First-principles data

InGaZnO$_{4}$ (amorphous, 6.9 surface OH per nm²), O atom (bonded to C and Si, and to Ga of the surface) of intact adsorbed Si(OEt)4, θ = 0.86 nm⁻² / r2SCAN ΔSCF on r2SCAN+rVV10 geometries (remark: not checked against measurements; one small patch, and a learned potential made the glass; the surface is metastable, as it has a lower form; partly dissociated, with a bond stretched by over 18%; a bond of the surface opens) / O 1s core-level shift relative to O bonded to C and Si in gas-phase TEOS -1.03 eV / initial-state part of the O 1s shift (relative to O bonded to C and Si in gaseous Si(OEt)4) 0.43 eV / final-state (screening) part of the O 1s shift (relative to O bonded to C and Si in gaseous Si(OEt)4) -1.46 eV